Simulation summary

Within r²SCAN with HSE06 band edges, Sb(Si) in GeSi3 (P-4m2, no. 115) (ordered alloy, Wyckoff position 2g with 2 Si and 2 Ge neighbors at an average distance of 2.38 Å, chemical potentials of the pure elements) (remark: not checked against measurements) is found to have a midgap formation energy of 0.61 eV and an equilibrium charge state for a mid-gap Fermi level of 1 e.
Vanadium on the zirconium site in PZT 50/50 (R3m, no. 160) (each chemical potential set to the energy per atom of the pure element) was studied in rev-vdW-DF2 with HSE06 band edges (remark: not checked against measurements), where its midgap formation energy equals 2.64 eV and its equilibrium charge state for a mid-gap Fermi level equals 1 e.